Computed values

Q: What does DFT (PBEsol) give for Pu4SbP3 (space group Pm-3m)?
A: The computed band gap is 0.00 eV.

Task: estimate the r2SCAN meta-GGA result for a neutral Ba vacancy (V_Ba) (site 1 of 2) in AlRuBa2O6 (space group R-3m) (40-atom host supercell, chemical potentials taken from the elemental phases) (remark: not the ground state).
Answer: E_form 8.82 eV

Q: What does PET-MAD-S 1.6 (machine-learned potential) give for Mo3Ti (space group Immm)?
A: The compression modulus is 176 GPa.

Q: What does r²SCAN+SOC give for Bi2Y3S (11-20) (space group P-3m1) (8.4 Å thick film) (remark: doubtful)?
A: The work function Φ is 3.52 eV.